* Ti4C2GeAl (P-6m2): GGA-PBEsol (remark: without LO-TO splitting) highest phonon wavenumber at q = 0 (without LO–TO splitting) 657 cm^-1
* orthorhombic AsGa4PSb2 (No. 25), -1.5% uniaxial strain along [010]: GGA-PBEsol (remark: without LO-TO splitting) highest phonon wavenumber at q = 0 (without LO–TO splitting) 327 cm^-1
* CrB-type BNb (No. 63), -0.8% biaxial strain in the (001) plane: HSE (remark: without LO-TO splitting) highest phonon wavenumber at q = 0 (without LO–TO splitting) 594 cm^-1
* rhombohedral CdMgO4Zn2 (No. 160): PET-MAD-S 1.6 (machine-learned potential) (remark: without LO-TO splitting) highest phonon wavenumber at q = 0 (without LO–TO splitting) 620 cm^-1
* In3PSb2 (P3m1): DFT-LDA (remark: without LO-TO splitting) highest phonon wavenumber at q = 0 (without LO–TO splitting) 301 cm^-1
* monoclinic AlNbO4 (C2/m), +1% biaxial strain in the (001) plane: r²SCAN (remark: without LO-TO splitting) highest phonon wavenumber at q = 0 (without LO–TO splitting) 934 cm^-1
* In8N5P3 (P3m1): GGA-PBEsol (remark: without LO-TO splitting) highest phonon wavenumber at q = 0 (without LO–TO splitting) 528 cm^-1
* trigonal HgMg2O6Zn3 (No. 156): r²SCAN (remark: without LO-TO splitting) highest phonon wavenumber at q = 0 (without LO–TO splitting) 639 cm^-1
* tetragonal MoTa5 (No. 123): PET-MAD-S 1.6 (machine-learned potential) (remark: without LO-TO splitting) highest phonon wavenumber at q = 0 (without LO–TO splitting) 192 cm^-1
* tetragonal Ba2H2Se (No. 139), +1% biaxial strain in the (100) plane: r²SCAN (remark: without LO-TO splitting) highest phonon wavenumber at q = 0 (without LO–TO splitting) 843 cm^-1
* tetragonal Ni2YZn4 (No. 139): SevenNet-l3i5 (machine-learned potential) (remark: without LO-TO splitting) highest phonon wavenumber at q = 0 (without LO–TO splitting) 233 cm^-1
* Ru2CoAl3 (P4/mmm): HISS (remark: without LO-TO splitting) highest phonon wavenumber at q = 0 (without LO–TO splitting) 397 cm^-1